Crystal & Method & Remark & Hole injection barrier [eV] \\
\hline
a-HfO$_2$–crystalline Mo$_3$NbN$_4$ interface & r2SCAN with HSE06 band edges & a learned potential made the glass; doubtful & 4.081 \\